Calculated properties

- Al3Ag4MgSr2 (space group P-4m2, no. 115): r2SCAN unscreened Drude plasma energy 5.17 eV, lowest of the three principal unscreened plasma energies 4.74 eV, lowest plasmon energy 9.47 eV, plasmonic figure of merit −ε′/ε″ at 633 nm 1.3, fraction of incident sunlight absorbed by an opaque specimen 26 %, fraction of daylight transmitted by a 10-nm-thick film 39 %